DFT results

Formula & Symmetry & Functional & Plasma frequency ω_p [eV] & Root-mean-square Fermi velocity [×10⁵ m/s] & Resistivity–mean free path product (ρλ) [×10⁻¹⁶ Ω m²] & Lowest Drude plasma frequency [eV] & Maximum plasma energy ħω_p [eV] & Resistivity × MFP along the best axis [×10⁻¹⁶ Ω m²] \\
\hline
NbVWMo2 & P2_1/m, #11 & DFT (r2SCAN) & 6.47 & 6.90 & 8.61 & 5.89 & 6.80 & 7.99 \\
ScTi2InC & P4/mmm, #123 & DFT (r2SCAN) & 2.81 & 3.17 & 20.3 & 2.35 & 3.01 & 17.1 \\
Cr2PdC & R3m, #160 & DFT (r2SCAN) & 3.59 & 3.20 & 12.9 & 3.08 & 3.82 & 11.4 \\
Y6AsP3S2 & C2/m, #12 & DFT (r2SCAN) & 4.30 & 8.13 & 22.2 & 4.17 & 4.37 & 20.9 \\
Ba2Au5Si2 & P4/mmm, #123 & DFT (r2SCAN) & 3.85 & 6.99 & 25.2 & 2.57 & 4.35 & 20.7 \\
Ni3Ge2 & Cmcm, #63 & DFT (r2SCAN) & 5.38 & 6.12 & 10.8 & 4.46 & 6.79 & 7.46 \\
CePdGa6 & P4/mmm, #123 & DFT (r2SCAN) & 4.38 & 6.70 & 18.5 & 3.10 & 4.89 & 15.1 \\
Pd2Pt3 & I4/mmm, #139 & DFT (r2SCAN) & 7.04 & 4.32 & 5.24 & 6.65 & 7.22 & 4.95 \\
MnNi9Si2 & P4/mmm, #123 & DFT (r2SCAN) & 3.26 & 2.59 & 15.4 & 3.14 & 3.31 & 15.2 \\
Sn4AsSe3 & I4/mmm & r2SCAN+rVV10 & 3.87 & 6.58 & 23.4 & 2.87 & 4.28 & 19.6 \\
La3Nb8O24 & C2/m & DFT (r2SCAN) & 1.89 & 4.95 & 68.4 & 0.10 & 2.41 & 43.6 \\
HgV2Te4 & C2/m & r2SCAN+rVV10 & 2.17 & 3.55 & 39.9 & 1.19 & 3.14 & 18.6 \\